DFT results

When the In_{Si}–In_{Si} complex in diamond cubic elemental silicon (charge -1, spin 1/2, about D3d symmetry, nucleus: Si with 4 Si at 2.34 to 2.36 Å, 5.83 Å from the atom with the most spin, mean of 6 alike) is calculated with HSE06 (remark: the isotropic part lacks core polarization), the ²⁹Si principal hyperfine coupling constant (smallest in magnitude) is -10.8 MHz, the intermediate-magnitude principal value of the ²⁹Si hyperfine tensor is -11.1 MHz and the ²⁹Si principal hyperfine coupling constant of largest magnitude is -16.2 MHz.